DFT results

Compound & Space group & System & Functional & Result \\
\hline
Hf3S2SeTe3 & Cm & Ta on the Hf site (TaHf) (next to 2 S, 1 Se and 3 Te), 1 in every 9 substituted & HSEsol & electronic DOS in a window of about ±0.4 eV centered on the Fermi energy 0.214 states/eV per atom \\
V6WGe & Pm-3 & neutral Ge vacancy, 32-atom cell & PBEsol & electronic DOS in a window of about ±0.4 eV centered on the Fermi energy 1.101 states/eV per atom \\
CaCu6Sb4 & P3 & neutral missing Cu atom (VCu) (10-fold site), 33-atom simulation cell & HSE06 & electronic DOS in a window of about ±0.4 eV centered on the Fermi energy 0.308 states/eV per atom \\
AlB2 & P6/mmm & Pt substituting for Al, 1 in 24 & r2SCAN & electronic DOS in a window of about ±0.4 eV centered on the Fermi energy 0.131 states/eV per atom \\
Rb2KAs & P6_3/mmc & P on the As site (PAs), 1 in every 8 substituted & PBEsol & electronic DOS in a window of about ±0.4 eV centered on the Fermi energy 0.770 states/eV per atom \\
YCoIn5 & P4/mmm & - & LDA & electronic DOS in a window of about ±0.4 eV centered on the Fermi energy 0.430 states/eV per atom \\
SrMgTiPt2 & I-4m2 & Ca on the Mg site (CaMg), 1 in every 5 substituted & r2SCAN & electronic DOS in a window of about ±0.4 eV centered on the Fermi energy 0.818 states/eV per atom \\
Ni8InSn2 & Immm & neutral Ni vacancy (11-fold site), 33-atom cell & HSE06 & electronic DOS in a window of about ±0.4 eV centered on the Fermi energy 0.511 states/eV per atom \\
Hf2Zr4Sn2Ge & Amm2 & - & WC & electronic DOS in a window of about ±0.4 eV centered on the Fermi energy 0.586 states/eV per atom \\
ScPt2Zn & I-4m2 & - & HSE06 & electronic DOS in a window of about ±0.4 eV centered on the Fermi energy 0.266 states/eV per atom \\
Au2SnSb2 & R-3m & neutral missing Sn atom (VSn), 35-atom simulation cell & PBEsol & electronic DOS in a window of about ±0.4 eV centered on the Fermi energy 0.492 states/eV per atom \\
Mn4NiAuN2 & P-6m2 & - & r2SCAN & electronic DOS in a window of about ±0.4 eV centered on the Fermi energy 0.557 states/eV per atom; spin polarisation near the Fermi level -13.28 %; largest local spin magnetic moment μ_spin 3.055 μ_B \\
ZrCuGe & Pnma & - & HISS & electronic DOS in a window of about ±0.4 eV centered on the Fermi energy 0.315 states/eV per atom \\
Hf5Te4 & I4/m & Sb on the Hf site (SbHf) (12-fold site), 1 in every 15 substituted & PBEsol & electronic DOS in a window of about ±0.4 eV centered on the Fermi energy 0.520 states/eV per atom \\
Pt5Cu7 & C2/m & neutral Cu antisite on the Pt site (CuPt) (site 3 of 3), 36-atom simulation cell & HSE06 & electronic DOS in a window of about ±0.4 eV centered on the Fermi energy 0.327 states/eV per atom \\
Ca2RhPt3Si4 & C222 & Sr on the Ca site (SrCa), 1 in every 6 substituted & r2SCAN & electronic DOS in a window of about ±0.4 eV centered on the Fermi energy 0.380 states/eV per atom \\
Cs2MgPbAsP & Pmm2 & - & r2SCAN-L & electronic DOS in a window of about ±0.4 eV centered on the Fermi energy 0.210 states/eV per atom \\
Ca2CoNi3As4 & C222 & Mn on the Ni site (MnNi) (4-fold site), 1 in every 9 substituted & r2SCAN & electronic DOS in a window of about ±0.4 eV centered on the Fermi energy 0.404 states/eV per atom; spin polarisation near the Fermi level -4.98 %; total magnetization of the cell 9.559 μ_B; largest local spin magnetic moment μ_spin 3.928 μ_B \\
La6Sn2NO & Fm-3m & Ga substituting for Sn, 1 in 8 & PBEsol & electronic DOS in a window of about ±0.4 eV centered on the Fermi energy 0.726 states/eV per atom \\
TiB & Pnma & F on the B site (FB), 1 in every 16 substituted & r2SCAN+SOC & electronic DOS in a window of about ±0.4 eV centered on the Fermi energy 0.489 states/eV per atom \\
Cr2HfZrN4 & R3m & - & r2SCAN & electronic DOS in a window of about ±0.4 eV centered on the Fermi energy 0.256 states/eV per atom; spin polarisation near the Fermi level -2.04 %; largest local spin magnetic moment μ_spin 2.570 μ_B \\
CoAuSn6 & R-3 & Ni on the Co site (NiCo), 1 in every 4 substituted & HISS & electronic DOS in a window of about ±0.4 eV centered on the Fermi energy 0.307 states/eV per atom \\
SnC & R-3m & Li substituting for Sn, 1 in 14 & r2SCAN & electronic DOS in a window of about ±0.4 eV centered on the Fermi energy 0.149 states/eV per atom \\
Ca3Ag2Zn & C2/m & - & MS-PBEl & electronic DOS in a window of about ±0.4 eV centered on the Fermi energy 0.675 states/eV per atom \\